Crystal & Case & Method & Remark & Core-level Ni 2p3/2 binding-energy shift (relative to the substrate's own line) [eV] \\
\hline
clean NiSi(010) (Pnma setting, b the shortest axis) & surface Ni atom (bonded to 4 Si, and to Ga of the adsorbate; 0.1 Å below the adsorbate-free surface's top heavy atom) beside reacted GaMe3 (split into CH3Ga (on Ni and Si) and 2 × CH3 (on Si)), θ = 0.89 nm⁻² & PBEsol ΔSCF on r2SCAN+rVV10 geometries & its lab check passed, but had no case like this; the thin slab distorts; the surface is metastable, as it has a lower form; other products may be lower & -0.54 \\